First-principles data

compound  system  theory  remark  result
H2O/2OH defect from one additional water molecule in a-InGaZnO4 (270 K/ps quench)  charge 0, as two hydroxyls, with O bonded to Ga at 1.99 Å, Zn at 2.02 Å, Zn at 2.03 Å, and O bonded to Ga at 2.03 Å, In at 2.26 Å, In at 2.46 Å  DFT-r2SCAN  a learned potential made the glass  highest harmonic vibrational frequency of the defect atoms (host fixed) 3238 1/cm; Bader charge averaged over those O atoms -1.31 e
otherwise bare Si(001)-2×1  band of the bend of GeH bonded to three Si (2 modes per cell) at the reacting site before the step Cl* + H* → HCl(g) (at neighbouring atoms of two dimers in one row (Si-Cl and Ge-H)), cell area 2.4 nm²  r2SCAN+rVV10  -  intensity-weighted band center in the harmonic approximation 567 1/cm; harmonic freq. (deuterated, H → D) 404 1/cm
interstitial H near the interface of Si3N4 with Al0.25Ga0.75N of either polarity  1.4 Å into the amorphous Si3N4 from interface 1, the metal face, (0001), of Al0.25Ga0.75N against Si3N4, bonded to 1 N at charge +1, bonded to 1 Si at charge -1  DFT-HSE06  one site in one model; one charge is only metastable; the H stays a proton, with its electrons on the stack's own atoms; this method missed its lab check  thermodynamic charge-state transition energy (+1/0) from the valence band top of Al0.25Ga0.75N 3.95 eV; thermodynamic transition level (+1/0), energy below the conduction band edge of Al0.25Ga0.75N -0.23 eV; thermodynamic charge-state transition energy (+1/0) measured from the valence band top of amorphous Si3N4 3.27 eV; separation between the amorphous Si3N4 conduction-band edge and the +1/0 trap level, EC − Et 1.17 eV
gas-phase reaction BH2F → BH + HF  -  ωB97M(2)//PBE0-D3(BJ)  not checked against measurements  enthalpy of reaction at 298 K 493.9 kJ/mol